Simulation summary

* monoclinic PbGe3Te4 [Pm]: HSE06 mean distance between the lead site and the 8 closest atoms 3.461 Å
* monoclinic Pb2MgWO6 [P2_1/c]: r2SCAN mean distance between the lead site and the 8 closest atoms 2.722 Å